Calculated properties

crystal, case, method, remark, mean initial-state O 1s binding-energy shift (relative to the same atoms without the defect) [eV]
amorphous InGaZnO_x (In/Ga/Zn molar ratio 10/1/1), "13 O atoms (those within 4 Å of the defect) at an O vacancy holding one H (charge +1; as H on metal; the missing O was bonded to 2 Ga and 1 Zn; nearest metals Ga at 1.8 Å, Zn at 1.9 Å, Ga at 2.8 Å, Ga at 3.2 Å and In at 3.5 Å)", r²SCAN, "not checked against measurements; a learned potential made the glass; without the cell's charged background, about 0.2 eV higher per unit of positive charge", -0.03
amorphous In-Zn oxide (In:Zn = 1:3), "12 O atoms (those within 4 Å of the defect) at interstitial H (charge -1; as H on metal; nearest metals Zn at 1.6 Å, In at 1.9 Å, Zn at 2.7 Å, Zn at 3.0 Å and Zn at 3.1 Å)", r²SCAN, "not checked against measurements; a learned potential made the glass; usually not the lowest form at this charge; without the cell's charged background, about 0.2 eV higher per unit of positive charge", -0.12
amorphous InGaZnO_x (In/Ga/Zn molar ratio 4/1/1), "12 non-hydroxyl O atoms (those within 4 Å of the defect) at interstitial H (charge -1; as a hydroxyl; nearest metals In at 2.6 Å, In at 2.7 Å, In at 2.8 Å, Zn at 3.2 Å and In at 3.2 Å)", r²SCAN, "not checked against measurements; a learned potential made the glass; it may ionize in a larger cell; metals trap two of the electrons, and in HSE06 such forms are almost never as stable as charge +1; without the cell's charged background, about 0.2 eV higher per unit of positive charge", -0.07
amorphous In-Ga-Zn oxide (In:Ga:Zn = 5:1:6), "11 O atoms (those within 4 Å of the defect) at an O vacancy (charge +2; the missing O was bonded to 3 In; nearest metals In at 2.1 Å, In at 2.3 Å, In at 2.4 Å, In at 3.0 Å and In at 3.2 Å)", r²SCAN, "not checked against measurements; a learned potential made the glass; without the cell's charged background, about 0.2 eV higher per unit of positive charge", 0.35